Simulation summary

r²SCAN predicts that monoclinic Mg2Zn3Ga8 [C2/m] has a resistivity × MFP, worst axis of 24.6 ×10⁻¹⁶ Ω m².